Simulation summary

[rev-vdW-DF2] CH3O adsorbed on Rh(111) precovered with 1.3 acac per nm², 1.57 nm² cell, acac: acetylacetonate (remark: this method missed its lab check on clean surfaces; the clean surface's cell may differ in width): adsorption energy penalty vs. the clean surface (positive = weaker binding) = -0.02 eV
[RPBE//rev-vdW-DF2] adsorbed CH on tetragonal WSi2(112) (Si termination, 4.8 F/nm² preadsorbed), 1.24 nm² cell (remark: the same calculation in rev-vdW-DF2 missed its lab check on clean surfaces; the surface itself rearranges): adsorption energy penalty vs. the clean surface (positive = weaker binding) = 0.15 eV
[RPBE//rev-vdW-DF2] SiH3CH3* on Co/Si-terminated CoSi(100) with 1.9 EtCp/nm², 1.56 nm² cell (remark: the same calculation in rev-vdW-DF2 missed its lab check on clean surfaces; it may split as it lands; the clean surface's cell may differ in width): adsorption energy penalty vs. the clean surface (positive = weaker binding) = 0.27 eV
[optB88-vdW//rev-vdW-DF2] Si2Cl6 on the Si-terminated CoSi2(111) surface with a precoverage of 2.7 EtCp per nm², 1.49 nm² cell (remark: the same calculation in rev-vdW-DF2 missed its lab check on clean surfaces; the clean surface's cell may differ in width): adsorption energy penalty vs. the clean surface (positive = weaker binding) = 0.03 eV
[optB88-vdW//rev-vdW-DF2] SiH3(ads) on Ru(0001) at a preadsorbed hfac coverage of 1.3 nm⁻², 1.59 nm² cell, hfac: hexafluoroacetylacetonate (remark: the same calculation in rev-vdW-DF2 missed its lab check on clean surfaces; the clean surface's cell may differ in width): adsorption energy penalty vs. the clean surface (positive = weaker binding) = -0.04 eV
[rev-vdW-DF2] MoOCl4 adsorbed on Cl-precovered (7.4 nm⁻²) Si-terminated Mo3Si(110), 1.35 nm² cell (remark: this method missed its lab check on clean surfaces; the layer rearranges into a higher form than its reference, and a lower one may exist; it binds differently on the clean surface): adsorption energy penalty vs. the clean surface (positive = weaker binding) = 2.36 eV
[optB88-vdW//rev-vdW-DF2] atomic H adsorbed on Al-terminated RuAl(100) precovered with 2.5 (EtCp) per nm², 1.61 nm² cell (remark: the same calculation in rev-vdW-DF2 missed its lab check on clean surfaces; the layer rearranges into a higher form than its reference, and a lower one may exist; the search may have missed a lower arrangement of the layer; the clean surface was searched harder than the layer; the clean surface's cell may differ in width): adsorption energy penalty vs. the clean surface (positive = weaker binding) = 0.37 eV
[RPBE//rev-vdW-DF2] OH adsorbed on a (110) molybdenum surface already carrying 2.3 acetylacetonate groups per square nanometer, 1.75 nm² cell, acac: acetylacetonate (remark: the same calculation in rev-vdW-DF2 missed its lab check on clean surfaces; the layer rearranges into a lower form than its reference; the clean surface's cell may differ in width): adsorption energy penalty vs. the clean surface (positive = weaker binding) = 0.25 eV